DFT results

PBEsol run on Al2O3: α-Al2O3 with 2 N added and 1 O removed, in charge state −2, structure 861e49 finished: E − E_initial = -1.77 eV
PBEsol run on HfO2: monoclinic HfO2 with 4 O added, structure a8d930 finished: E − E_initial = 0.85 eV
r2SCAN meta-GGA run on GaN: GaN with 1 C, 1 O and 1 H added, and 2 Ga and 1 N removed, structure 360b00 finished: E − E_initial = -15.81 eV
PBEsol run on TiN: the TiN(001) surface with 2 Al added and 1 N removed, structure 0d5d85 finished: E − E_initial = 0.52 eV
PBEsol run on Si: silicon with 2 Pd and 1 H added, in charge state −1, structure 8fac2b finished: E − E_initial = 0.21 eV
PBEsol run on ZrO2: monoclinic ZrO2 with 1 Nb added, and 1 O and 1 Zr removed, in charge state +1, structure 483c89 finished: E − E_initial = -0.25 eV
PBEsol run on Ge: germanium with 1 B, 1 Sn and 2 H added, and 3 Ge removed, in charge state −1, structure d9c21a finished: E − E_initial = -0.34 eV
PBEsol run on Cu: the Cu(111) surface with 1 Cu, 2 O and 1 S added, structure f76d63 finished: E − E_initial = -0.74 eV
r2SCAN meta-GGA run on SiC: 4H-SiC with 2 Cl and 1 H added, in charge state +2, structure 772545 finished: E − E_initial = -2.18 eV
PBEsol run on BN: monolayer hexagonal BN with 1 C, 1 N and 1 H added, structure d0d9b8 finished: E − E_initial = 0.25 eV
PBEsol run on Ru: the Ru(0001) surface with 1 F and 2 Ru added, structure 8b55b3 finished: E − E_initial = -0.54 eV
PBEsol run on SiO2: α-quartz with 2 B and 3 O added, in charge state −2, structure b60a63 finished: E − E_initial = -2.40 eV